crystal  symmetry  system  observed  theory  result
Pd2SnRuTe6  P21/c  -  -  r2SCAN+rVV10  crystal density 8.22 g/cm³; decomposition energy (negative if stable) 71 meV per atom; cohesive energy per atom 3.72 eV/atom; total density of states (TDOS) at E_F 0.37 per eV per atom
AgRuS3  P21  spin-paired calculation  -  r2SCAN+rVV10  crystal density 6.08 g/cm³; cohesive energy per atom 4.26 eV/atom; total density of states (TDOS) at E_F 0.111 per eV per atom
HfW2O6  Pbcn  -  -  DFT (r2SCAN)  crystal density 10.39 g/cm³; decomposition energy (negative if stable) 46 meV per atom; cohesive energy per atom 6.99 eV/atom; total density of states (TDOS) at E_F 0.09 per eV per atom
TbH3  P213  -  TbH3 (hexagonal, P-3c1): density 6.81 g/cm³  DFT (r2SCAN)  crystal density 7.57 g/cm³; decomposition energy (negative if stable) 68 meV per atom
CdIn2P2Te  Imm2  -  -  r2SCAN+rVV10  crystal density 5.22 g/cm³; decomposition energy (negative if stable) 40 meV per atom; cohesive energy per atom 3.07 eV/atom
Cu3ZrO5  P21/c  -  -  DFT (r2SCAN)  crystal density 6.03 g/cm³; decomposition energy (negative if stable) 46 meV per atom; cohesive energy per atom 5.22 eV/atom
ScNiAl2  Cmcm  -  -  DFT (r2SCAN)  crystal density 4.16 g/cm³; decomposition energy (negative if stable) -51 meV per atom; cohesive energy per atom 4.65 eV/atom; total density of states (TDOS) at E_F 0.40 per eV per atom
CsCeCdSe3  Cmcm  -  density 5.233 g/cm³ (orthorhombic, 153 K, calculated from X-ray cell)  r2SCAN+rVV10  crystal density 5.24 g/cm³; decomposition energy (negative if stable) -19 meV per atom; cohesive energy per atom 4.04 eV/atom
Hf3W3Tc3Zn  P4mm  -  -  DFT (r2SCAN)  crystal density 14.45 g/cm³; decomposition energy (negative if stable) 46 meV per atom; cohesive energy per atom 6.62 eV/atom; total density of states (TDOS) at E_F 0.48 per eV per atom
AgMn2AlTe4  I-4  -  -  r2SCAN+rVV10  crystal density 5.14 g/cm³; decomposition energy (negative if stable) 20 meV per atom; cohesive energy per atom 3.44 eV/atom
La2SnO4  I4/mmm  -  -  r2SCAN+rVV10  crystal density 6.77 g/cm³; decomposition energy (negative if stable) 283 meV per atom; cohesive energy per atom 6.18 eV/atom; total density of states (TDOS) at E_F 0.28 per eV per atom
Y2RuO5  P42/m  -  -  DFT (r2SCAN)  crystal density 5.58 g/cm³; decomposition energy (negative if stable) 71 meV per atom; cohesive energy per atom 6.43 eV/atom
Mg2Al2O5  P-1  -  -  DFT (r2SCAN)  crystal density 3.60 g/cm³; cohesive energy per atom 5.90 eV/atom
Nb3MnC  P4/nmm  -  -  DFT (r2SCAN)  crystal density 7.73 g/cm³; cohesive energy per atom 6.26 eV/atom; total density of states (TDOS) at E_F 0.494 per eV per atom
CaPt3P2F2  C2/m  -  -  DFT (r2SCAN)  crystal density 9.73 g/cm³; decomposition energy (negative if stable) 101 meV per atom; cohesive energy per atom 5.29 eV/atom; total density of states (TDOS) at E_F 0.21 per eV per atom
ScZn2Ga  Cm  -  -  DFT (r2SCAN)  crystal density 6.02 g/cm³; decomposition energy (negative if stable) 84 meV per atom; cohesive energy per atom 2.84 eV/atom; total density of states (TDOS) at E_F 0.40 per eV per atom